Compound & Case & Method & Result \\
\hline
fourth transition state in the aqueous cleavage of the Ge-N bond of Ge(OH)3-NHGeH3 (a cluster model of germanium oxynitride) by F⁻ & 3 further explicit waters, etchant at 1 mol/L, associative path; at this point: Ge-N breaks & ωB97M-V/SMD//B3LYP-D4 & Wiberg bond order between the central Ge and the leaving N 0.09; partial charge on the central Ge from IAO population analysis 1.73 e; IAO charge q(N) of the leaving atom -0.94 e \\
the first transition state in the aqueous cleavage of the Ge-N bond of Ge(OH)3-NHGeH3 (a cluster model of germanium oxynitride) by HF with H3O⁺ & 3 further explicit waters, etchant at 1 mol/L, its parts already together, associative path; at this point: Ge-F forms and H transfer & ωB97M-V/SMD//B3LYP-D4 & Wiberg bond order between the central Ge and the leaving N 0.58; partial charge on the central Ge from IAO population analysis 1.73 e; IAO charge q(N) of the leaving atom -0.86 e; Ge-F Wiberg bond order (forming bond) 0.15 \\
third transition state in the aqueous cleavage of the Ge-N bond of Ge(OH)3-NH2 (a cluster model of the oxidised surface of a nitride of Ge) by H2O2 (keeping its O-O bond) & 3 further explicit waters, etchant at 1 mol/L, associative path; at this point: 3 H transfers & ωB97M-V/SMD//B3LYP-D4 & Wiberg bond order between the central Ge and the leaving N 0.44; partial charge on the central Ge from IAO population analysis 1.64 e; IAO charge q(N) of the leaving atom -0.74 e \\
second transition state in the aqueous cleavage of the Ge-N bond of Ge(OH)3-NH2 (a cluster model of the oxidised surface of a nitride of Ge) by H3PO4 & 3 further explicit waters, etchant at 1 mol/L, associative path; at this point: Ge-N breaks & ωB97M-V/SMD//B3LYP-D4 & Wiberg bond order between the central Ge and the leaving N 0.07; partial charge on the central Ge from IAO population analysis 1.78 e; IAO charge q(N) of the leaving atom -0.86 e \\
fourth transition state in the aqueous cleavage of the Ge-N bond of Ge(OH)3-NHGe(OH)3 (a cluster model of the oxidised surface of a nitride of Ge) by OH⁻ & 3 further explicit waters, etchant at 1 mol/L, associative path; at this point: Ge-N breaks & ωB97M-V/SMD//B3LYP-D4 & Wiberg bond order between the central Ge and the leaving N 0.18; partial charge on the central Ge from IAO population analysis 1.68 e; IAO charge q(N) of the leaving atom -0.94 e \\